[r2SCAN+rVV10 on rescaled r2SCAN geometries] Ti2AlC (P63/mmc), Ar trapped at a vacancy of C, Ar next to 6 Ti (remark: not checked against measurements): vacancy trapping energy of interstitial argon neglecting zero-point energy (positive when trapping is favorable) = 0.46 eV, Ar–vacancy binding energy (relative to interstitial Ar, positive for attraction, with r2SCAN ZPE correction) = 0.45 eV
[PBEsol on rescaled r2SCAN geometries] WC (P-6m2, No. 187), argon trapped by the tungsten vacancy, Ar next to 6 C and 7 W (remark: not checked against measurements; the small cell strains the interstitial, raising its energy): vacancy trapping energy of interstitial argon neglecting zero-point energy (positive when trapping is favorable) = 8.77 eV, Ar–vacancy binding energy (relative to interstitial Ar, positive for attraction, with r2SCAN ZPE correction) = 8.79 eV
[PBEsol on rescaled r2SCAN geometries] IrO2 (P42/mnm), Ar trapped at a vacancy of Ir, Ar next to 6 O (remark: not checked against measurements): vacancy trapping energy of interstitial argon neglecting zero-point energy (positive when trapping is favorable) = 4.21 eV, Ar–vacancy binding energy (relative to interstitial Ar, positive for attraction, with r2SCAN ZPE correction) = 4.22 eV
[PBEsol on rescaled r2SCAN geometries] TiAl3 (I4/mmm, No. 139), argon trapped by the aluminum vacancy, the lowest of the inequivalent Al sites, Ar next to 4 Ti and 8 Al (remark: not checked against measurements; the lowest interstitial has a host atom off its site, which may take a high barrier to reach; in the undisturbed crystal it would dissolve less, bind to vacancies much more strongly and perhaps move faster): vacancy trapping energy of interstitial argon neglecting zero-point energy (positive when trapping is favorable) = 4.81 eV, Ar–vacancy binding energy (relative to interstitial Ar, positive for attraction, with r2SCAN ZPE correction) = 4.81 eV